Compound & System & Method & Slab deformation energy [eV] & Adsorbate distortion energy [eV] & Interaction energy (E_int) of the distorted fragments, adsorbate and surface [eV] & Change in nonlocal dispersion energy on adsorption [eV] \\
\hline
Hf(OiPr)4 adsorbed on bare Mo(110) & not dissociated, surface concentration 0.65E14 cm-2 & r²SCAN+rVV10 & 0.38 & 3.07 & -7.12 & -1.50 \\